1. Sn2MgLa [I-42m]: r²SCAN field gradient Vzz (Mg) 0.88 ×10²¹ V/m², field gradient's asymmetry (Mg) 0.23, quadrupole coupling size (Mg) 4.22 MHz, highest NQR line (Mg) 1.25 MHz